Simulation summary

| Compound | Space group | System | Method | Remark | Result |
|---|---|---|---|---|---|
| FeCdOS | R3m, no. 160 | -0.5% uniaxial strain along [0001] | PET-OMat-S (machine-learned potential) | doubtful: it relaxed to a cell whose proportions differ from the given one's by over 8% | energy relative to the unstrained cell 0.167 meV/atom; uniaxial stress, positive in tension -0.643 GPa |
| perovskite-type NbRbO3 | Amm2, no. 38 | +1.2% uniaxial strain along [001] | DFT-PBEsol | - | energy relative to the unstrained cell 0.683 meV/atom; uniaxial stress, positive in tension 1.624 GPa |
| ordered Ge0.7Si0.3 | R3m, no. 160 | -3% uniaxial strain along [11-20], other dimensions held | PET-OMAD-S (machine-learned potential) | - | energy relative to the unstrained cell 8.793 meV/atom; uniaxial stress, positive in tension -4.389 GPa |
| Ru2Ge3 | P-4c2, no. 116 | -0.75% biaxial strain in the (001) plane | SevenNet-0 (machine-learned potential) | - | energy relative to the unstrained cell 0.876 meV/atom; mean in-plane stress, positive in tension -1.124 GPa |
| forsterite (Mg2SiO4) | Pnma, no. 62 | -0.8% uniaxial strain along [100] | rigid-ion Morse (force field) | - | energy relative to the unstrained cell 0.305 meV/atom; uniaxial stress, positive in tension -1.178 GPa |
| MoWS3Se | P3m1, no. 156 | -1.5% biaxial strain in the (0001) plane, other dimensions held | PBE+D3(BJ) | - | energy relative to the unstrained cell 7.264 meV/atom; mean in-plane stress, positive in tension -4.466 GPa |
| Hf3CeSi4 | Pm, no. 6 | +0.5% uniaxial strain along [100] | SevenNet-l3i5 (machine-learned potential) | - | energy relative to the unstrained cell 0.257 meV/atom; uniaxial stress, positive in tension 0.891 GPa |
| HfTaAlC | P-3m1 | +2.4% uniaxial strain along [0001] | PET-MAD-S 1.6 (machine-learned potential) | - | energy relative to the unstrained cell 4.648 meV/atom; uniaxial stress, positive in tension 3.663 GPa |
| ZnCdSSe | Cm, no. 8 | +3% biaxial strain in the (010) plane | DFT-PBE | doubtful | energy relative to the unstrained cell 12.28 meV/atom |
| SnGeO4 | I41md | +3% biaxial strain in the (001) plane | PET-MAD-S 1.6 (machine-learned potential) | - | energy relative to the unstrained cell 18.14 meV/atom; mean in-plane stress, positive in tension 8.437 GPa |
| ordered Sn0.125Ge0.875 | P3m1, no. 156 | +3% biaxial strain in the (0001) plane, other dimensions held | DFT-PBEsol | doubtful | energy relative to the unstrained cell 18.83 meV/atom |
| CaCu5-type Co5Y | - | -1.5% biaxial strain in the (10-10) plane | MACE-MPA-0 (machine-learned potential) | - | energy relative to the unstrained cell 4.427 meV/atom; mean in-plane stress, positive in tension -3.452 GPa |
| ordered Si0.5Ge0.5 | Pnma, no. 62 | +3% uniaxial strain along [010] | Tersoff (force field) | - | energy relative to the unstrained cell 8.363 meV/atom; uniaxial stress, positive in tension 4.262 GPa |
| Ga2In2SSe3 | - | two-dimensional crystal, -0.75% biaxial strain in its plane | PET-OMat-S (machine-learned potential) | - | energy relative to the unstrained cell 0.871 meV/atom; mean in-plane stress, positive in tension -0.576 N/m |
| Ta2TiC3 | P-3m1 | -0.75% biaxial strain in the (11-20) plane | DFT-PBE | - | energy relative to the unstrained cell 2.466 meV/atom; mean in-plane stress, positive in tension -4.832 GPa |
| PtPdNi2Ge4 | Pm | -2.4% biaxial strain in the (001) plane | MACE-MPA-0 (machine-learned potential) | - | energy relative to the unstrained cell 9.892 meV/atom; mean in-plane stress, positive in tension -4.463 GPa |